formula & symmetry & case & functional & result \\
\hline
hexagonal intermetallic ScRhBi & P-62c, no. 190 & - & HSE06 hybrid DFT & computed band gap 0.00 eV \\
triclinic LiCoGeF8 & P-1, no. 2 & - & r2SCAN+U & volume 11.9 Å³/atom \\
monoclinic LiBeAsO3 & P2_1, no. 4 & - & HSE06 hybrid DFT & computed least direct gap 6.08 eV; density 3.28 g/cm³; energy above competing phases 57 meV/atom \\
orthorhombic intermetallic Fe7Pt2Ga & Cmmm, no. 65 & double counting: fixed, kelvin: 600 & PBEsol+DMFT at 600 K with a fixed double counting, paramagnetic & paramagnet's gap by DMFT 0.0 eV; paramagnet's largest lasting local moment along one axis by DMFT 2.4 μB; largest instantaneous local moment along one axis by DMFT 2.72 μB \\
orthorhombic CaSbO2Cl & Pbcm, no. 57 & - & r2SCAN meta-GGA & computed band gap 3.72 eV \\
triclinic yttrium copper iron oxide (Y4CuFe3O12) & P-1, no. 2 & - & r2SCAN+U & formation energy -2.75 eV/atom \\
monoclinic V3O2F4 & C2, no. 5 & - & r2SCAN+rVV10 & formation energy -3.02 eV/atom \\
cubic intermetallic TaNi2Be & Fm-3m, no. 225 & - & r2SCAN+rVV10 & net magnetic moment 0.00 μB/atom \\
tetragonal intermetallic Lu4HfTl3 & I4/mcm, no. 140 & - & r2SCAN meta-GGA & net magnetic moment 0.08 μB/atom \\
DyI3 & Cmcm & - & rev-vdW-DF2 & density 6.32 g/cm³; energy above competing phases 17 meV/atom \\
rhombohedral lanthanum manganese gallium silicide (LaMn6GaSi5) & R3m, no. 160 & - & a learned potential, which relaxed it where DFT didn't & volume, as a learned potential alone relaxes it 14.85 Å³ per atom; formation energy, as a learned potential alone relaxes it -0.260 eV per atom; energy above rivals, as a learned potential alone relaxes it 177 meV per atom \\
cubic intermetallic PtPb2 & Fm-3m, no. 225 & - & r2SCAN+rVV10 & volume 25.2 Å³/atom \\
monoclinic Ag(NH3)Br & P2_1/m, no. 11 & - & r2SCAN+rVV10 & exfoliation energy 19.9 meV/Å²; depth of a free layer's highest filled level below the vacuum's 5.01 eV; net moment of a free layer 0 μB per nm²; computed excess of a free layer's least direct gap over its band gap 0.07 eV; computed excess of a free layer's band gap over the crystal's 0.30 eV \\
orthorhombic RbH2AsO4 & - & - & HSE06 hybrid DFT & computed band gap 6.05 eV \\
Ca2FeTiO6 & P21/c & - & r2SCAN+U & volume 11.0 Å³/atom \\
rhombohedral cadmium molybdenum fluoride (CdMoF6) & R-3, no. 148 & - & r2SCAN+U & volume 14.8 Å³/atom \\
TlNiCl3 & Pm-3m & transition: Néel & r2SCAN+U+rVV10 fit to orders & Curie-Weiss temperature by the fit to orders -628 K; magnon bandwidth by the fit to orders 136 meV; magnon speed by the fit to orders 56.9 km/s \\
La2BrCl5 & Pm & - & HSE06 hybrid DFT & computed least direct gap 5.43 eV \\
orthorhombic RhSbO4 & Pnc2, no. 30 & - & r2SCAN meta-GGA & formation energy -1.28 eV/atom \\
NaMn4AsSe3 & P1 & - & r2SCAN+rVV10 & density 4.17 g/cm³; energy above competing phases 59 meV/atom; cohesive energy 3.70 eV/atom \\
orthorhombic cesium magnesium germanide (Cs2MgGe4) & Fddd, no. 70 & - & r2SCAN meta-GGA & formation energy -0.19 eV/atom \\
monoclinic barium iron oxide (Ba2FeO4) & P2_1/c, no. 14 & u: 10.0, double counting: following, kelvin: 600 & PBEsol+DMFT at 600 K with U = 10 eV, paramagnetic & paramagnet's gap by DMFT 0.9 eV; paramagnet's largest lasting local moment along one axis by DMFT 3.8 μB; largest instantaneous local moment along one axis by DMFT 3.90 μB \\
cubic cesium sodium indium hydride (Cs2NaInH6) & Fm-3m, no. 225 & - & G0W0 from r2SCAN, before the exciton & computed band gap by G0W0, before the exciton 3.27 eV \\
monoclinic lithium copper nickel oxide (Li2CuNi2O5) & Cm, no. 8 & - & r2SCAN meta-GGA & density 5.42 g/cm³; energy above competing phases 17 meV/atom; cohesive energy 4.44 eV/atom \\
trigonal manganese monotelluride (MnTe) & P-3m1, no. 164 & - & r2SCAN meta-GGA & net magnetic moment 0.00 μB/atom \\
rhombohedral intermetallic Mn4Co5Sn & R-3m, no. 166 & - & DFT (PBE) & computed band gap 0.00 eV \\
tetragonal EuSF & P4/nmm, no. 129 & - & r2SCAN meta-GGA & bulk modulus 84 GPa \\
LaLuF6 & P21/m & no spin & r2SCAN meta-GGA & volume 12.9 Å³/atom \\
LaBiOSe2 & R-3m & - & r2SCAN+rVV10 & volume 24.9 Å³/atom \\
monoclinic nickel molybdenum oxide (Ni3Mo4O16) & P2, no. 3 & - & a learned potential, on a structure that the potential relaxed and DFT didn't & volume by a learned potential, on a structure that it relaxed and DFT didn't 10.77 Å³ per atom; formation energy by a learned potential, on a structure that it relaxed and DFT didn't -1.657 eV per atom; energy above rivals by a learned potential, on a structure that it relaxed and DFT didn't 88 meV per atom \\
Cs2AgCuO2 & C2/m & - & r2SCAN meta-GGA & density 4.64 g/cm³; energy above competing phases 16 meV/atom; cohesive energy 3.26 eV/atom \\
cubic intermetallic Mg8Rh2Pt3Sn3 & Pm-3m, no. 221 & - & r2SCAN meta-GGA & density 7.97 g/cm³; cohesive energy 3.68 eV/atom; states at Fermi level 0.364 per eV per atom \\